Computed values

compound; space group; system; functional; remark; result; expt.
Sn2VTiS8; C2/m, #12; neutral Ti self-interstitial (Ti_i), 24 atoms per supercell; HSE06 hybrid DFT; -; "net μ_spin per cell 4.68 Bohr magnetons; maximum local spin moment 1.908 Bohr magnetons"; -
CuRhIrSi; F-43m, #216; -; r2SCAN+SOC; doubtful: the average over energy may be far from the value at the Fermi level itself, and can even change the other way; N(E) within ~0.4 eV of EF 0.403 states/eV per atom; -
(110)-oriented ZnO surface; I4/m, #87; 17.4 Å thick; DFT (PBEsol); -; VBM depth below vacuum 5.9 eV; ZnO (P63mc): ionisation energy = 7.92 eV
FeCoGaSi; F-43m; (110) surface, 3.9 Å film; r2SCAN meta-GGA; doubtful: the cells may be in different spin or electronic states, so their differences needn't come from the stated change; surface energy 1.3 J/m^2; -
(001)-oriented Nb2Ti3C4 surface; C2/m, #12; 13.1 Å thick; HISS; doubtful: it includes the strain energy of another functional's geometry; surface energy 2.7 J/m^2; -
EuSeS; Cm, #8; -; PBEsol+SOC; -; net magnetization 2.0 Bohr magnetons per atom; -
Al3Ga2N3P2; R3m, #160; -; DFT (PBEsol); -; N(E) within ~0.4 eV of EF 0.103 states/eV per atom; -
Li2O; Pnma, #62; Li-site Cd (CdLi) (3-fold site), 1 out of 32; MGGAC; -; "net μ_spin per cell 1 Bohr magnetons; maximum local spin moment 0.283 Bohr magnetons"; -
Zn3Mg4O7; Imm2, #44; -; DFT-LDA; -; "calculated widest band gap in the vicinity of the Fermi level 2.133 eV; calculated HOMO-LUMO energy gap ΔEHL 2.133 eV"; -
NbSr4Sb3O14; Cm, #8; -; r2SCAN meta-GGA; -; V/N 14 Å3/atom; -
Ru2MnMoTa2; I4mm, #107; -; MACE-MPA-0 (machine-learned potential); -; V/N 15 Å3/atom; -
Ga2RhSc3; P4/mmm, #123; neutral Ga-site vacancy (VGa), 24-atom supercell, referenced to the pure elements; SOGGA; doubtful: it includes the strain energy of another functional's geometry; formation energy 1.7 eV; -